First-principles data

Compound, Space group, Method, Remark, Phonon-limited electrical resistivity along a at 373 K [μΩ·cm], Phonon-limited electrical resistivity along c at 373 K [μΩ·cm], "ρph,avg at 373 K (average over directions) [μΩ·cm]"
ZrNi₂Si₂, I4/mmm, RPBE + Boltzmann transport, the same calculation in r2SCAN missed its lab check, 22.2, 12.2, 17.4